compound, system, theory, remark, result
unsupported (111) nanosheet comprising 6 cationic layers of orthorhombic Pca21-HfO2, "polar axis c, with 1 × (OH⁻ added on the positive face and H⁺ added on the negative face), doped with 1 Si for Hf per 45 Å² cell, dopants in the middle layers", PBEsol on r2SCAN+rVV10 geometries, not checked against measurements, solution energy (taking up α-cristobalite and giving off monoclinic HfO2) 1.956 eV per Si
isolated slab with 6 metal-atom layers built from bulk P21/c Hf0.5Zr0.5O2 in the (111) orientation, "Hf and Zr in alternate planes, bare, doped with 1 Si for Hf per 49 Å² cell, dopants in the middle layers", r2SCAN+rVV10, not checked against measurements, solution energy (taking up α-cristobalite and giving off monoclinic HfO2) 2.155 eV per Si; magnitude of the change on doping in the vacuum-level step 0.43 eV
isolated TiO2(101) slab of 6 cation layers cleaved from bulk anatase (I41/amd), "2×1 cell, bare, doped with 1 Si for Ti per 39 Å² cell, dopants in the middle layers", one-shot HSE06 on r2SCAN+rVV10 orbitals and geometries, not checked against measurements, solution energy (taking up α-cristobalite and giving off rutile TiO2) 1.217 eV per Si